Computed values

[PBE0] In2MnZnF6 [Fm-3m, no. 225], Sb_Mn, 1/4 substitution (remark: doubtful: the moment doesn't fit the electron count, so bands are partly filled on this k-mesh): computed largest Eg near the Fermi energy = 3.754 eV, computed energy separation between the highest filled and lowest empty states = 0.000 eV, cell spin magnetic moment = 14.5 μ_B, maximum site-projected spin moment = 4.468 μ_B
[PBEsol] LaY2ScO6 [Cm, no. 8], (010) slab, 3.7 Å thick film: ionisation energy = 4.62 eV
[HSE06] Hf8Sn [I4/mmm], (100) surface, 4.7 Å film (remark: doubtful: it includes the strain energy of another functional's geometry): specific surface energy = 2.05 J m-2
[r2SCAN+D3(BJ)] zinc tin trioxide [R3m, no. 160]: a-axis lattice constant = 3.275 Å, lattice parameter c = 19.85 Å, density = 6.269 g/cm³, ⟨dNN⟩ = 2.021 Å, mean spacing of neighbouring layers = 6.618 Å